Within transition-state theory on optB88-vdW//r2SCAN+rVV10, the reaction O-H* + SiMe2(NMe2)2 → O-SiMe2(NMe2)* + HNMe2 (SiMe2(NMe2)2 = bis(dimethylamino)dimethylsilane) on amorphous Al2O3 with 7.2 OH per nm² (1.11 nm² cell, gas at 10 Pa) (remark: r2SCAN+rVV10 missed its lab check on sticking probabilities; a higher saddle may lie on the way; one patch of a glass that a learned potential made; the slab has a lower form) is found to have a Arrhenius activation energy of the reaction from the adsorbed state (250 °C) of 0.78 eV, a log10 of the rate constant of the reaction from the adsorbed state in s⁻¹ (250 °C) of 4.1, a log10 of the reverse rate constant in s⁻¹ (250 °C) of 13.0 and a log10 of the reaction probability per collision (250 °C) of -3.3.
The reaction [C5H7O2]* + MoCp2H2 → H* + [C5H7O2]MoH(C5H5)2 (MoCp2H2 = bis(cyclopentadienyl)dihydridomolybdenum) at a full inhibitor layer of acetylacetone (enol) (bound by Hacac + NH2* → C5H7O2* + NH3; 3.4 per nm²) on amorphous Si3N4 with 4.3 NH2 and 4.3 NH per nm² (1.16 nm² cell, gas at 10 Pa) was studied in transition-state theory on optB88-vdW//r2SCAN+rVV10 (remark: not checked against measurements; a structure isn't fully relaxed; from a constrained structure, not a true saddle; its edge-sharing tetrahedra may be unusually reactive; one patch of a glass that a learned potential made; the slab has a lower form; with estimated vibrations), where its Arrhenius activation energy of the reaction from the adsorbed state (250 °C) equals 6.20 eV, its log10 of the rate constant of the reaction from the adsorbed state in s⁻¹ (250 °C) equals -48.2 and its log10 of the reaction probability per collision (250 °C) equals -58.4.
Within transition-state theory on optB88-vdW//r2SCAN+rVV10, the reaction O-H* + HBpin → O-B(pin)* + H2 (HBpin = pinacolborane) on amorphous SiO2 surface bearing 4.1 OH groups per nm² (1.45 nm² surface unit cell, gas-phase pressure of 10 Pa) (remark: r2SCAN+rVV10 missed its lab check on sticking probabilities; one patch of a glass that a learned potential made; the slab has a lower form) is found to have a Arrhenius activation energy of the reaction from the adsorbed state (250 °C) of 1.32 eV, a log10 of the rate constant of the reaction from the adsorbed state in s⁻¹ (250 °C) of -1.5, a log10 of the reverse rate constant in s⁻¹ (250 °C) of -3.1 and a log10 of the reaction probability per collision (250 °C) of -8.1.
Within transition-state theory on r2SCAN+rVV10, the reaction [C4H9O3P]H* + HfCl4 → [C4H9O3P]HfCl3* + HCl at a full inhibitor layer of butylphosphonic acid (bound by BuPO3H2 + OH* → PC4H10O3* + H2O; 4.7 per nm²) on amorphous Ta2O5 surface bearing 4.7 OH groups per nm² (1.27 nm² surface unit cell, gas-phase pressure of 10 Pa) (remark: not checked against measurements; one patch of a glass that a learned potential made; the slab has a lower form; with estimated vibrations) is found to have a Arrhenius activation energy of the reaction from the adsorbed state (250 °C) of 0.74 eV, a log10 of the prefactor of the reaction from the adsorbed state in s⁻¹ (250 °C) of 11.4, a log10 of the rate constant of the reaction from the adsorbed state in s⁻¹ (250 °C) of 4.3 and a log10 of the reaction probability per collision (250 °C) of -8.5.
Within transition-state theory on rev-vdW-DF2//r2SCAN+rVV10, the reaction C5HF6O2* + H2O → Hhfac + OH* at a full inhibitor layer of hexafluoroacetylacetone (enol) (bound by Hhfac → C5HO2F6* + ½ H2; 2.0 per nm²) on W(110) (clean surface) (1.48 nm² surface unit cell, gas-phase pressure of 10 Pa) (remark: r2SCAN+rVV10 missed its lab check on layers' densities and losses) is found to have a Arrhenius activation energy of the reaction from the adsorbed state (250 °C) of 0.49 eV, a log10 of the rate constant of the reaction from the adsorbed state in s⁻¹ (250 °C) of 7.6, a log10 of the reverse rate constant in s⁻¹ (250 °C) of 12.4, a Arrhenius activation energy of desorption of the gaseous product (250 °C) of 3.08 eV, a log10 of the rate constant of desorption of the gaseous product in s⁻¹ (250 °C) of -9.4 and a log10 of the reaction probability per collision (250 °C) of -21.8.
Within transition-state theory on optB88-vdW//r2SCAN+rVV10, the reaction [C2H3O2]* + HfCpCl3 → Cl* + [C2H3O2]Hf(C5H5)Cl2* (HfCpCl3 = trichloro(cyclopentadienyl)hafnium) at a full inhibitor layer of acetic acid (bound by AcOH → C2H3O2* + ½ H2; 7.6 per nm²), less one molecule per cell, on Ru(0001) (clean surface) (1.57 nm² surface unit cell, gas-phase pressure of 10 Pa) (remark: not checked against measurements; with estimated vibrations) is found to have a Arrhenius activation energy of the reaction from the adsorbed state (250 °C) of 0.91 eV, a log10 of the rate constant of the reaction from the adsorbed state in s⁻¹ (250 °C) of 3.0, a log10 of the reverse rate constant in s⁻¹ (250 °C) of -3.4 and a log10 of the reaction probability per collision (250 °C) of -10.4.
The reaction Hf(NMe2)4 → C8H23HfN4* + H* (by C-H scission; Hf(NMe2)4 = tetrakis(dimethylamido)hafnium) at a full inhibitor layer of bis(dimethylamino)dimethylsilane (bound by SiMe2(NMe2)2 → SiC6H17N2* + ½ H2; 2.0 per nm²) on bare Mo(110) (1.54 nm² cell, gas at 10 Pa) was studied in transition-state theory on rev-vdW-DF2//r2SCAN+rVV10 (remark: not checked against measurements; an unconfirmed saddle; the inhibitors move aside, over an unknown barrier; with estimated vibrations), where its Arrhenius activation energy of the reaction from the adsorbed state (250 °C) equals 1.51 eV, its log10 of the rate constant of the reaction from the adsorbed state in s⁻¹ (250 °C) equals -5.4 and its log10 of the reaction probability per collision (250 °C) equals -20.2.
The reaction Ru(EtCp)2 → C14H17Ru* + H* (by C-H scission, on the surface's metal atoms; Ru(EtCp)2 = bis(ethylcyclopentadienyl)ruthenium) at a full inhibitor layer of aniline (bound by aniline → C6H6N* + ½ H2; 4.5 per nm²) on bare TiN(100) (1.78 nm² cell, gas at 10 Pa) was studied in transition-state theory on r2SCAN+rVV10 (remark: not checked against measurements; from a constrained structure, not a true saddle; with estimated vibrations), where its Arrhenius activation energy of the reaction from the adsorbed state (250 °C) equals 2.83 eV, its log10 of the prefactor of the reaction from the adsorbed state in s⁻¹ (250 °C) equals 13.5, its log10 of the rate constant of the reaction from the adsorbed state in s⁻¹ (250 °C) equals -13.8 and its log10 of the reaction probability per collision (250 °C) equals -27.4.
Within transition-state theory on optB88-vdW//r2SCAN+rVV10, the reaction [C6H6N]* + HfCp(NMe2)3 → NMe2* + [C6H6N]Hf(C5H5)(NMe2)2 (HfCp(NMe2)3 = (cyclopentadienyl)tris(dimethylamido)hafnium) at a full inhibitor layer of aniline (bound by aniline → C6H6N* + ½ H2; 5.4 per nm²) on Cu(111) (clean surface) (1.48 nm² surface unit cell, gas-phase pressure of 10 Pa) (remark: not checked against measurements; a surface atom is drawn up, over an unknown barrier; an inhibitor lifts off the surface, over an unknown barrier; from a constrained structure, not a true saddle; with estimated vibrations) is found to have a Arrhenius activation energy of the reaction from the adsorbed state (250 °C) of 2.46 eV, a log10 of the rate constant of the reaction from the adsorbed state in s⁻¹ (250 °C) of -10.9 and a log10 of the reaction probability per collision (250 °C) of -23.5.
Within transition-state theory on optB88-vdW//r2SCAN+rVV10, the reaction HfCl4 → HfCl3* + Cl* at a full inhibitor layer of butylphosphonic acid (bound by BuPO3H2 → PC4H10O3* + H*; 3.8 per nm²), less one molecule per cell, on clean C54-TiSi2(001) surface (1.57 nm² surface unit cell, gas-phase pressure of 10 Pa) (remark: not checked against measurements; an unconfirmed saddle; other bonds change too; the slab has a lower form; with estimated vibrations) is found to have a Arrhenius activation energy of the reaction from the adsorbed state (250 °C) of 0.43 eV, a log10 of the rate constant of the reaction from the adsorbed state in s⁻¹ (250 °C) of 9.0, a log10 of the reverse rate constant in s⁻¹ (250 °C) of 12.3 and a log10 of the forward rate per site in s⁻¹, ignoring the reverse reaction (250 °C) of 4.1.
The reaction O-H* + HfCp2Cl2 → O-Hf(C5H5)2Cl* + HCl (HfCp2Cl2 = dichlorobis(cyclopentadienyl)hafnium) on Cu2O(100) surface bearing 5.6 bridging OH groups per nm², representing the native oxide of copper (1.43 nm² surface unit cell, gas-phase pressure of 10 Pa) was studied in transition-state theory on HSE06-D3(BJ)//r2SCAN+rVV10 (remark: r2SCAN+rVV10 missed its lab check on sticking probabilities), where its Arrhenius activation energy of the reaction from the adsorbed state (250 °C) equals 0.61 eV, its log10 of the rate constant of the reaction from the adsorbed state in s⁻¹ (250 °C) equals 6.9, its log10 of the reverse rate constant in s⁻¹ (250 °C) equals 11.4 and its log10 of the reaction probability per collision (250 °C) equals 0.0.
The reaction O-H* + MoCl5 → O-MoCl4* + HCl at a full inhibitor layer of butylphosphonic acid (bound by BuPO3H2 + OH* → PC4H10O3* + H2O; 3.3 per nm²), less one molecule per cell, on amorphous HfO2 surface bearing 6.7 OH groups per nm² (1.19 nm² surface unit cell, gas-phase pressure of 10 Pa) was studied in transition-state theory on HSE06-D3(BJ)//r2SCAN+rVV10 (remark: not checked against measurements; from a constrained structure, not a true saddle; one patch of a glass that a learned potential made; with estimated vibrations), where its Arrhenius activation energy of the reaction from the adsorbed state (400 °C) equals 0.46 eV, its log10 of the rate constant of the reaction from the adsorbed state in s⁻¹ (400 °C) equals 9.8 and its log10 of the reaction probability per collision (400 °C) equals 0.0.
The reaction MoCl5 → MoCl4* + Cl* at a full inhibitor layer of acetic acid (bound by AcOH → C2H3O2* + ½ H2; 6.8 per nm²) on bare Co(0001) (1.47 nm² cell, gas at 10 Pa) was studied in transition-state theory on optB88-vdW//r2SCAN+rVV10 (remark: not checked against measurements; each molecule is taken to wait as the bound ion; from a constrained structure, not a true saddle; the adsorbed precursor is ionized, so this holds only at about one per cell; the inhibitors move aside, over an unknown barrier; with estimated vibrations), where its Arrhenius activation energy of the reaction from the adsorbed state (400 °C) equals 1.83 eV, its log10 of the rate constant of the reaction from the adsorbed state in s⁻¹ (400 °C) equals -1.6 and its log10 of the forward rate per site in s⁻¹, ignoring the reverse reaction (400 °C) equals -4.0.
Within transition-state theory on optB88-vdW//r2SCAN+rVV10, the reaction O-H* + Hf(NMe2)4 → O-Hf(NMe2)3* + HNMe2 (Hf(NMe2)4 = tetrakis(dimethylamido)hafnium) at a full inhibitor layer of pyridine (bound by pyridine + H* → C5H6N*; 1.4 per nm²) on amorphous TiO2 surface bearing 4.1 OH groups per nm² (1.46 nm² surface unit cell, gas-phase pressure of 10 Pa) (remark: not checked against measurements; from a constrained structure, not a true saddle; one patch of a glass that a learned potential made; the reference layer relaxed to a lower form; with estimated vibrations) is found to have a Arrhenius activation energy of the reaction from the adsorbed state (250 °C) of 0.68 eV, a log10 of the rate constant of the reaction from the adsorbed state in s⁻¹ (250 °C) of 6.5 and a log10 of the reaction probability per collision (250 °C) of 0.0.